Simulation summary

When aragonite-type neodymium borate (for T = 600 K) is calculated with r2SCAN, the ω at 50% κph accumulation is 68 cm^-1 and the ω at 90% κph accumulation is 307 cm^-1. When F6GaV (R-3) (for T = 300 K) is calculated with r2SCAN+U, the ω at 50% κph accumulation is 80 cm^-1 and the ω at 90% κph accumulation is 243 cm^-1. When AgO8RuS2 (C2/m) (for T = 300 K) is calculated with r2SCAN, the ω at 50% κph accumulation is 111 cm^-1 and the ω at 90% κph accumulation is 377 cm^-1. When yttrium oxytungstate (Y2WO6) (P42/mnm) (for T = 600 K) is calculated with r2SCAN, the ω at 50% κph accumulation is 65 cm^-1 and the ω at 90% κph accumulation is 208 cm^-1. When Mn3O8Sr2 (C2/m) (for T = 600 K) is calculated with r2SCAN+U, the ω at 50% κph accumulation is 73 cm^-1 and the ω at 90% κph accumulation is 217 cm^-1. We ran r2SCAN+rVV10 on Au2BaS4Si (I222) (for T = 300 K) and found that its ω at 50% κph accumulation is 31 cm^-1 and its ω at 90% κph accumulation is 73 cm^-1. When NdAlO3 (R-3c) (at 300 K) is calculated with r2SCAN, the ω at 50% κph accumulation is 111 cm^-1 and the ω at 90% κph accumulation is 485 cm^-1. When MgO4Zn3 (Cm) (for T = 600 K) is calculated with r2SCAN, the ω at 50% κph accumulation is 74 cm^-1 and the ω at 90% κph accumulation is 166 cm^-1. We ran r2SCAN on Gd2O5Pd2 (P42/m) (for T = 300 K) and found that its ω at 50% κph accumulation is 50 cm^-1 and its ω at 90% κph accumulation is 164 cm^-1. When matlockite-type gadolinium oxide chloride (for T = 600 K) is calculated with r2SCAN, the ω at 50% κph accumulation is 87 cm^-1 and the ω at 90% κph accumulation is 421 cm^-1. When pre-perovskite lead(II) titanate (I4/m) (for T = 300 K) is calculated with r2SCAN, the ω at 50% κph accumulation is 49 cm^-1 and the ω at 90% κph accumulation is 417 cm^-1. When Cr2S2Se2Zn (F-43m) (for T = 300 K) is calculated with r2SCAN, the ω at 50% κph accumulation is 44 cm^-1 and the ω at 90% κph accumulation is 91 cm^-1.